Simulation summary

| Compound | Space group | System | Functional | Relative enthalpy ΔH vs. the I4mm polymorph [meV atom⁻¹] |
|---|---|---|---|---|
| AgAlO2 | P63/mmc | at 8 GPa | optB88-vdW | -909.4 |